First-principles data

When MoS$_2$ with 10^19 niobium dopant atoms per cubic centimetre, synthesized at 475 °C with the anion share set to 0.1 is calculated with r2SCAN (remark: in holes, at the solubility limit), the log10 doping limit (cm⁻³) is 19.19.